Simulation summary

With RPBE//rev-vdW-DF2, we obtain for C5H5 adsorbed on the Al/Co-terminated CoAl(110) surface (in-plane cell area 1.6 nm²) (remark: not checked against measurements; a forced packing, past saturation) a mean energy of formation per adsorbate from CH4(g) and H2(g) at 5.0 per nm² of 7.51 eV.